Calculated properties

With r2SCAN+SOC, we obtain for the (1 1 0) TiIr4Al5 surface (P4/mmm, #123) (8.3 Å thick film) a DOS within ~0.2 eV of E_F of 0.475 states/eV per atom.

With HSE06, we obtain for a (110) film of ScSbSe (about 11 Å thick (on the ordered crystal's own axes), with In for the outermost Sc) a DOS within ~0.2 eV of E_F of 0.377 states/eV per atom.